Computed values

DFT (r2SCAN) gives substitutional Sc on the Al sublattice at the L12 Al3Sc Σ11[1-10](113) STGB (substituting on the most open Al site, one antisite atom per 1.11 nm²) (remark: not checked against measurements) an impurity segregation energy with respect to a substitutional lattice site in bulk Al3Sc (negative if bound) of -0.50 eV.